Simulation summary

With LDA, we obtain for a Ba-for-Rb substitution (BaRb) (site 1 of 2) in Ca1 Cl6 Rb2 Sn1 (R3, No. 146) (1 in 6) a calculated widest gap near the Fermi level of 2.672 eV and a calculated gap between filled and empty levels of 0.613 eV.